Calculated properties

At the r2SCAN+U level, K3VO4 (P213) shows a net spin moment of 0.00 μB per atom. At the r2SCAN level, Be3Zn4Si3O13 (P-43n) shows a net spin moment of 0.00 μB per atom.